Calculated properties

Hf2FeIr5B2 (hafnium iron iridium boride) (P4/mbm, tetragonal), (210)-oriented surface | r2SCAN | E_surf 2.75 J m⁻²